Computed values

Within r2SCAN+rVV10, a polar o-phase (Pca21) Hf0.5Zr0.5O2 (001) film with 6 layers of metal ions and vacuum on both sides (c as the polar axis, Hf and Zr alternating plane by plane, 26 Å² slab cell carrying 1 added F⁻ on its positive face and the same number of added H⁺ on its negative face) (remark: not checked against measurements) is found to have an avg. F bond length (F CN = 2, positive polar face) of 2.28 Å, an average Bader charge of F_2c on the P+ surface of -0.78 e, an avg. O bond length (O CN = 2, positive polar face) of 1.98 Å, an average Bader charge of O_2c on the P+ surface of -1.27 e, an avg. O bond length (O CN = 4, positive polar face) of 2.19 Å and an average Bader charge of O_4c on the P+ surface of -1.35 e.
Within r2SCAN+rVV10, a slab model of the antipolar orthorhombic Pbca ZrO2 (100) surface (free-standing, 6 cation layers) (both surfaces with 2 × (2 F in place of one O) per 27 Å² cell each, indexed to a 10.1 Å × 5.3 Å × 5.1 Å cell) (remark: not checked against measurements) is found to have an average bond length of 2-fold coordinated surface F of 2.14 Å, an average net atomic charge (Bader) of surface fluorine with 2 cation neighbors of -0.75 e, an average bond length of 4-fold coordinated surface O of 2.21 Å and an average net atomic charge (Bader) of surface oxygen with 4 cation neighbors of -1.33 e.